Computed values

Within r²SCAN-D4//ωB97X-D3(BJ), the gas-phase ion-pair formation e⁻ + OsOCl3 → OsOCl2⁺ + Cl⁻ + e⁻ (remark: not checked against measurements) is found to have a minimum energy thermochemically required for the reaction at 0 K of 8.13 eV.

Si(100)-(2×1) passivated with one H per dimer atom, in which 3.4 H/nm² have been swapped for I (1.18 nm² cell) was studied in r²SCAN+rVV10 (remark: this method missed its lab check on level shifts), where its ΔE<sub>vac</sub> vs. the unmodified surface (referenced to the potential deep in the slab) equals 0.52 eV.

Within r²SCAN, an In atom (bonded to 5 O; 3.24 Å from the defect) at an O vacancy (charge +2; the missing O was bonded to 2 Ga and 1 Zn; nearest metals Ga at 2.1 Å, Zn at 2.2 Å, Ga at 2.6 Å, Zn at 3.0 Å and In at 3.2 Å) in amorphous InGaZnO4 (remark: such values missed their lab check, which had only other elements; a learned potential made the glass) is found to have an indium-115 quadrupolar coupling C_Q of 155 MHz and a η<sub>Q</sub> of 0.64.

Within HSE06+rVV10 on r²SCAN+rVV10 geometries, Ti on free-standing pristine 1L h-BN under +4% biaxial strain (tensile) (where it lands, in a periodic sheet of 72 atoms) is found to have an E<sub>HOMO</sub> vs. vacuum level on the side with the atom of -3.54 eV and a LUMO energy relative to the vacuum level on the atom's side of -1.77 eV.

The recoil ejection of SiHF from the surface of Si<sub>0.5</sub>Ge<sub>0.5</sub>(100)-(2×1):H surface (initially one H per dimer atom) with HF added at a coverage of 0.8 nm⁻² (kick along the outward normal to the group SiHF as a whole, which has 2 Si-Si bonds to the surface and whose Si lies 1.47 Å below the highest atom, 1.22 nm² cell at 0 K) was studied in r²SCAN molecular dynamics (remark: not checked against measurements; the threshold for a recoil of one of its atoms alone could be quite different), where its recoil energy threshold equals 6.75 eV and its threshold recoil energy divided by the unrelaxed removal energy equals 1.49.

Within r²SCAN+rVV10, the reaction N2(g) → N2* (addition to dangling bonds; one N atom bonds to each site) at an atom of a step's edge and the lower terrace's nearest (bare Si and bare C) on otherwise H-covered 4H-SiC(000-1) with bilayer steps (2.62 nm² cell) is found to have a d(N–Si) at the TS (bond formed) of 2.64 Å, a d(N–C) at the TS (bond formed) of 3.24 Å and a lower bound on the imaginary mode frequency at the first-order saddle point of 111 1/cm.

Within ωB97M-V/SMD//B3LYP-D4, the aqueous cleavage of the Ge-Si bond of Ge(SiH3)(OH)2-SiH3 (a cluster model of SiGe) by F⁻ (1 further explicit water, etchant at 1 mol/L, associative path) (remark: this method missed its lab check; the change with temperature is unreliable; with so few waters the separated reactants lie too high, so the etchant seems too reactive; ωB97M-V's barriers for Ge and SiGe are far above those from measured etch rates) is found to have a Gibbs free energy of activation ΔG‡ at 80 °C for the greatest climb from the reactants or any previously reached minimum of 94.3 kJ/mol and a log10 of the reaction rate per bond in 1/s from the Eyring equation at 80 °C with 1 M etchant of -1.1.

An O atom (bonded to H and C, and to Al of the surface) of intact adsorbed EtOH on clean NiAl(110) surface (coverage 1.08 per nm²) was studied in r²SCAN ΔSCF on r²SCAN+rVV10 geometries (remark: its lab check passed, but had no case like this), where its O 1s core-electron binding energy (CEBE) from E<sub>F</sub> on a scale anchored to one measured line equals 533.90 eV.

gaseous Si(nPr)(OMe)2 (name: dimethoxo(propyl)silicon) was studied in ωB97M-V without VV10//ωB97X-D3(BJ) (remark: not checked against measurements), where its mean electronic polarisability at zero frequency equals 15.5 Å^3.

The ligand transfer F* + GeCl4 → Cl* + GeFCl3, which hands Cl to a top Zr atom (originally bonded to 6 F) on β-ZrF<sub>4</sub> (100) surface (1.54 nm² cell) was studied in ωB97M-V//r²SCAN+rVV10 (remark: not checked against measurements), where its E<sub>ads</sub> before reaction (negative = bound) equals -0.60 eV, its E<sub>rxn</sub>, isolated reactants to isolated products equals 0.37 eV, its ΔE from separated reactants to adsorbed products, prior to desorption equals -0.34 eV and its product desorption energy equals 0.71 eV.

Within r²SCAN with HSE06 band edges, interstitial P in beta-MoSi2 in P6222 (in the growth that favours it most, with chemical potentials relative to the elements of -0.27 eV for P) (remark: an unsure finite-size correction; a lower state may be missing; the defect may not keep this charge in a larger cell; not checked against measurements) is found to have a formation energy at the VBM for charge state -3 of 9.34 eV.

Within RPBE on rescaled rev-vdW-DF2 geometries, a single substitutional Ag impurity in the surface plane of Ru(10-10) (remark: the same calculation in rev-vdW-DF2 missed its lab check on pure metals) is found to have a substitution energy of Ag for Ru relative to bulk Ag and bulk Ru of 0.07 eV and an energy change on moving the impurity to this site from an equivalent site 4.6 Å below the surface of -1.72 eV.

Within PBEsol on HSE06 geometries, a pair made of a N vacancy defect and a Mg-for-Ga substitution in GaN (charge +1, spin 1/2, about Cs symmetry, nucleus: Mg with 3 N at 1.99 to 2.01 Å, part of the defect, 3.44 Å from the atom with the most spin) (remark: this charge is never the stable one) is found to have an e²qQ/h for ²⁵Mg of 25.3 MHz and a site spin magnetisation (Voronoi-cell integration) of 0.108 electrons.

Within rev-vdW-DF2//r²SCAN+rVV10, the reaction N-H* + BCl3 → N-BCl2* + HCl on a-Si<sub>3</sub>N<sub>4</sub> slab terminated by NH<sub>2</sub> (4.3 nm⁻²) and NH (4.3 nm⁻²) (1.16 nm² cell) (remark: r2SCAN+rVV10 missed its lab check on barriers; includes a surface proton's move; its edge-sharing tetrahedra may be unusually reactive; one patch of a glass that a learned potential made; the slab has a lower form) is found to have an activation energy from the adsorbed state of 0.55 eV.

the gas-phase reaction TaF4(NEtMe) → TaF4 + NEtMe was studied in ωB97M(2)//PBE0-D3(BJ) (remark: not checked against measurements), where its BDE_298 equals 367.3 kJ/mol.

BH3 adsorbed on TiN(111), with a full layer of NH in the places of the next N (coverage 1.08 per nm², intact) was studied in RPBE (remark: not checked against measurements; an idealized termination; counts from the monomer, though the vapour can be largely dimers; a bond of the surface opens), where its adsorption energy E<sub>ads</sub> (negative = exothermic) equals -0.72 eV.

aqueous-phase Si–O bond cleavage by H2O, aided by H<sub>3</sub>PO<sub>4</sub>, in the SiO_xN_y model cluster SiF<sub>3</sub>-OSi(NH<sub>2</sub>)<sub>3</sub> (3 further explicit waters, etchant at 1 mol/L, associative path) was studied in PBE0-D3(BJ)/SMD//B3LYP-D4 (remark: this method missed its lab check; in ωB97M-V/SMD it lies below a neighboring minimum, so is no barrier from that side), where its relative Gibbs energy of the third transition state (hydrogen transfer, 25 °C, separated reactants = 0) equals -28.4 kJ/mol and its relative Gibbs energy of TS4 (hydrogen transfer, 25 °C, separated reactants taken as zero) equals -0.2 kJ/mol.

Within ωB97X-D3(BJ), the complex between the products Si(OH)(OSiH<sub>3</sub>)<sub>3</sub> and C<sub>6</sub>H<sub>5</sub>NHCH<sub>3</sub> of the gas-phase reaction of C<sub>6</sub>H<sub>5</sub>NH<sub>2</sub> with Si(OCH<sub>3</sub>)(OSiH<sub>3</sub>)<sub>3</sub> (singlet; second reactant: a molecular model of a methoxy group; surface modeled: silica) is found to have a S − S(separated reactants) at 298 K and 1 bar of -203.5 J/(mol K) and a net charge of the first reactant fragment from Hirshfeld population analysis of 0.23 e.

the gas-phase reaction SiH4 + H2O → SiH3(OH) + H2 was studied in CCSD(T)//PBE0-D3(BJ), where its reaction enthalpy ΔH<sub>r</sub> at T = 298 K equals -69.5 kJ/mol.

gaseous RuS2 (name: ruthenium disulfide) was studied in r²SCAN-D4//ωB97X-D3(BJ) (remark: not checked against measurements; the double hybrid and the other functionals disagree; a ground state's spin is unsure), where its vertical IE equals 8.55 eV.

Within transition-state theory on r²SCAN+rVV10 (no better than guessing on published processes), the initial uptake of HfCl4 after the inhibitor 3-hexyne (100 Pa; a layer with a one-molecule gap in each cell wherever it stays) on bare W(110) versus amorphous SiO2 with 4.1 OH per nm² (precursor at 10 Pa) (remark: this method missed its lab check on sticking probabilities; first steps on ideal surfaces, not a film's selectivity; one patch of a glass that a learned potential made; the slab has a lower form; this approach missed its lab check on selectivity; uptake on W(110) is rough) is found to have a log10 of the ratio of the uptake rate on W(110) to that on SiO<sub>2</sub> at 150 °C of -0.3, a log10 of the ratio of the uptake rate on W(110) to that on SiO<sub>2</sub> at 250 °C of -0.9 and a log10 of the ratio of the uptake rate on W(110) to that on SiO<sub>2</sub> at 350 °C of -1.8.

Within PBE0-D3(BJ), the gas-phase reaction MoCl3(NMe2)2 → MoCl2(NMe2)2 + Cl (remark: a ground state's spin is unsure) is found to have a BDE_298 of 284.8 kJ/mol and a reaction entropy at a temperature of 298 K and a pressure of 1 bar of 122 J/(mol K).

Within harmonic transition-state theory on rev-vdW-DF2, the reaction HCOOH* + Cl* → HCOO* + HCl* on Rh(111) precovered with 6.0 Cl per nm² (1.01 nm² cell) (remark: this method missed its lab check on clean surfaces' barriers) is found to have a log10(k<sub>f</sub>/s⁻¹) at 200 °C, per site at unit coverages of 4.3, a log10(k<sub>f</sub>/s⁻¹) at 300 °C, per site at unit coverages of 5.8, a log10(k<sub>f</sub>/s⁻¹) at 400 °C, per site at unit coverages of 6.8 and a log10 of the site-normalized backward rate constant in s⁻¹ at unit coverages, 300 °C of 9.0.

CN adsorbed on the Si-terminated Mo<sub>3</sub>Si(110) surface was studied in r²SCAN+rVV10//rev-vdW-DF2 (remark: the same calculation in rev-vdW-DF2 missed its lab check), where its energy of formation from CH<sub>4</sub>(g), NH<sub>3</sub>(g) and H<sub>2</sub>(g) equals 2.87 eV.